Computed values

| Crystal | System | Functional | Remark | Binding energy of the Ir 4f7/2 photoemission line (zero at the Fermi level, calibrated using one measured line) [eV] | Ir 4f7/2 binding energy shift relative to the substrate peak [eV] | Initial-state Ir 4f7/2 chemical shift referenced to the substrate signal [eV] | Final-state contribution to the Ir 4f7/2 core-level shift relative to the substrate peak [eV] |
|---|---|---|---|---|---|---|---|
| Ir(111)-(2×2)-O (θ = 1/4, fcc sites) | surface Ir atom (bonded to 9 Ir, and to C of the adsorbate; 1.2 Å below the adsorbate-free surface's top heavy atom) beside intact adsorbed HCHO, adsorbed at a surface density of 0.98 × 10¹⁴ per cm² | r2SCAN ΔSCF on r2SCAN+rVV10 geometries | at best metastable, as a reacted form is lower | 60.31 | -0.49 | -0.67 | 0.18 |